{"formula": "CuIrMo4TaW", "sg": "Pmm2", "case": "+2% equibiaxial strain in (010)", "xc": "HSE06", "theoretical bandgap energy [eV]": 0.00}